First-principles data

Q: What does PBE0-D3(BJ)/SMD//B3LYP-D4 give for aqueous H2O2 with F⁻ oxidizing the Ge-Ge bond of the germanium model cluster Ge(GeH3)3-GeH3 (one-step oxidation mechanism, with 3 additional explicit waters, etchant as a preformed complex at 1 M) (remark: this method missed its lab check)?
A: The G_rel of the reactant complex (RC) at 25 °C, with the infinitely separated reactants set to zero is 20.5 kJ/mol, the activation Gibbs energy ΔG‡ with respect to separated reactants, 2 Ge–O bonds forming as Ge–Ge and O–O bonds break, with H transfer, 25 °C is 150.7 kJ/mol and the Gibbs energy ΔG of the post-reactive complex relative to the reactants at infinite separation (25 °C) is -292.0 kJ/mol.

Q: What does ωB97M-V/SMD//B3LYP-D4 give for the aqueous oxidation of the Si-Si bond of SiHF-Si on an edge of a ten-atom cage cut from silicon and capped with H, as on a (100) face (a cluster model of silicon) by H2O2 with NH3 (3 further explicit waters, etchant at 1 mol/L, its parts already together, multistep oxidation) (remark: this method missed its lab check)?
A: The G_rel of the reactant complex (RC) at 25 °C, with the infinitely separated reactants set to zero is 21.2 kJ/mol, the Gibbs free energy of the intermediate (adduct) relative to the separated reactants at 25 °C is -2.6 kJ/mol, the G(TS2) − G(separated reactants) for Si–O bond making, Si–Si and O–O bond breaking and H transfer at 25 °C is 23.0 kJ/mol and the Gibbs energy ΔG of the post-reactive complex relative to the reactants at infinite separation (25 °C) is -505.2 kJ/mol.

Task: estimate the ωB97M-V/SMD//B3LYP-D4 result for the aqueous cleavage of the Sc-O bond of ScCl2(H2O)-OSc(OH)2(H2O) (a cluster model of Sc2O3) by F⁻ (3 further explicit waters, etchant at 1 mol/L, a path on which the metal first binds the new group) (remark: this method missed its lab check; includes the metal's uptake of water; the metal may hold too few waters; forms with a further bridge, which can be much lower, were left out).
Answer: G_rel of the reactant complex (RC) at 25 °C, with the infinitely separated reactants set to zero -87.5 kJ/mol, ΔG_TS1 relative to the sum of the isolated reactants (Sc–F bond making, T = 25 °C) -53.1 kJ/mol, G_rel of the intermediate after coordination of a new non-water ligand to the metal and before bond cleavage (25 °C, reference: separated reactants) -125.2 kJ/mol, ΔG(TS2, Sc–O cleavage + H transfer) vs. separated reactants at 25 °C -74.1 kJ/mol and Gibbs energy ΔG of the post-reactive complex relative to the reactants at infinite separation (25 °C) -92.8 kJ/mol

Task: estimate the DLPNO-CCSD(T)/CBS//B3LYP-D4 plus ωB97M-V/SMD solvation result for aqueous-phase B–O bond scission by H2O in the B(OH)2–OSi(OH)3 cluster model of borosilicate glass (associative mechanism, in pure water, 2 extra water molecules treated explicitly) (remark: this method missed its lab check).
Answer: G_rel of the reactant complex (RC) at 25 °C, with the infinitely separated reactants set to zero 13.7 kJ/mol, ΔG_TS1 relative to the sum of the isolated reactants (B–O bond making, T = 25 °C) 48.1 kJ/mol, free-energy difference at 25 °C (first intermediate, an adduct, minus separated reactants) 47.1 kJ/mol, ΔG(TS2, 3 H transfers) vs. separated reactants at 25 °C 83.5 kJ/mol, ΔG(separated reactants → adduct Int2) at 25 °C 66.1 kJ/mol and Gibbs free energy of the third intermediate (adduct) relative to the separated reactants at 25 °C 83.3 kJ/mol

Task: estimate the DLPNO-CCSD(T)/CBS//B3LYP-D4 plus ωB97M-V/SMD solvation result for the aqueous cleavage of the Si-O bond of SiH2(GeH3)-OH (a cluster model of SiGe) by OH⁻ (3 further explicit waters, etchant at 1 mol/L, associative path) (remark: this method missed its lab check).
Answer: G_rel of the reactant complex (RC) at 25 °C, with the infinitely separated reactants set to zero -16.2 kJ/mol, ΔG_TS1 relative to the sum of the isolated reactants (Si–O bond making, T = 25 °C) 49.3 kJ/mol, Gibbs free energy of the intermediate (adduct) relative to the separated reactants at 25 °C 2.3 kJ/mol, ΔG(TS2, Si–O cleavage + H transfer) vs. separated reactants at 25 °C 43.4 kJ/mol and Gibbs energy ΔG of the post-reactive complex relative to the reactants at infinite separation (25 °C) -17.0 kJ/mol

Q: What does r2SCAN-D4/SMD//B3LYP-D4 give for the aqueous cleavage of the Si-O bond of Si(OSiH3)3-OH (a cluster model of SiO2) by water (helped by H2SO4) (3 further explicit waters, etchant at 1 mol/L, its parts already together, associative path) (remark: this method missed its lab check)?
A: The G_rel of the reactant complex (RC) at 25 °C, with the infinitely separated reactants set to zero is 18.4 kJ/mol, the ΔG at 25 °C from the separated reactants to the first transition state (Si–O bond formation with hydrogen transfer) is 74.6 kJ/mol, the Gibbs free energy of the intermediate (adduct) relative to the separated reactants at 25 °C is 68.5 kJ/mol, the ΔG(TS2, Si–O cleavage + H transfer) vs. separated reactants at 25 °C is 75.6 kJ/mol and the Gibbs energy ΔG of the post-reactive complex relative to the reactants at infinite separation (25 °C) is 17.4 kJ/mol.

Task: estimate the ωB97M-V/SMD//B3LYP-D4 result for the reaction SiH2(SiH3)-SiH3 + F⁻ (Si-Si cleavage, aqueous, Si cluster model) (2 extra explicit H2O, [etchant] = 1 M, associative pathway) (remark: this method missed its lab check).
Answer: G_rel of the reactant complex (RC) at 25 °C, with the infinitely separated reactants set to zero 27.0 kJ/mol, ΔG_TS1 relative to the sum of the isolated reactants (Si–F bond making, T = 25 °C) 47.7 kJ/mol, free-energy difference at 25 °C (first intermediate, an adduct, minus separated reactants) 39.2 kJ/mol, ΔG(IM2) relative to isolated reactants (bond cleaved, new group on central atom, T = 25 °C) 75.0 kJ/mol, relative Gibbs energy of TS3 at 25 °C (Si-O bond formation and H transfer, separated reactants = 0) 79.2 kJ/mol and Gibbs energy ΔG of the post-reactive complex relative to the reactants at infinite separation (25 °C) -44.2 kJ/mol

Q: What does LC-ωPBE-D3(BJ)/SMD//B3LYP-D4 give for the aqueous cleavage of the Ge-O bond of Ge(GeH3)2(OH)-OGeH3 (a cluster model of germanium's native oxide) by H2O2 (keeping its O-O bond) (3 extra explicit H2O, [etchant] = 1 M, associative pathway) (remark: this method missed its lab check)?
A: The G_rel of the reactant complex (RC) at 25 °C, with the infinitely separated reactants set to zero is 16.4 kJ/mol, the free-energy difference at 25 °C (first intermediate, an adduct, minus separated reactants) is 91.8 kJ/mol, the ΔG(separated reactants → adduct Int2) at 25 °C is 85.6 kJ/mol, the Gibbs free energy of the third transition state (Ge–O cleavage with 2 H transfers) relative to the separated reactants at 25 °C is 89.6 kJ/mol and the Gibbs energy ΔG of the post-reactive complex relative to the reactants at infinite separation (25 °C) is 26.0 kJ/mol.